- monoclinic Cs3 La3 S1 Te5 [Cm]: r2SCAN E_f -1.83 eV/atom
- lithium niobate-type MgTiO3(11-20) surface, 7.6 Å thick layer: r²SCAN+D3(BJ) surface energy 1.82 J m⁻²